SnSi2Ge3 (I-4m2), (100) surface, 4.0 Å film, hydrogen-capped | HSE06@PBE | computed electronic band gap 2.14 eV
LiAg (P63/mmc), (10-10) surface, 12.7 Å film | DFT (PBEsol) | computed electronic band gap 0.00 eV
ordered Hf₀.₂₅Zr₀.₇₅O₂ (I-42m) | HSEsol | computed electronic band gap 5.77 eV
LiH4N3C3O4 (P-1) | RPBE+D3 | computed electronic band gap 4.72 eV